Computed values

[Zn(C₂H₇O₇P₂)(H₂O)₄]+ in aqueous media, octahedral, singlet, ligand bound by 2 phosphoryl O, protonated at alcohol O and phosphoryl O ×3; ligand, in any protonation state: 1-hydroxyethane-1,1-diphosphonate
functional: ωB97M-V/SMD//B3LYP-D4 with no outer waters
lowest Wiberg bond order from Zn to the ligand's phosphoryl O: 0.11
highest Wiberg bond order from Zn to the ligand's phosphoryl O: 0.13
lowest Wiberg bond order from Zn to water: 0.08
highest Wiberg bond order from Zn to water: 0.12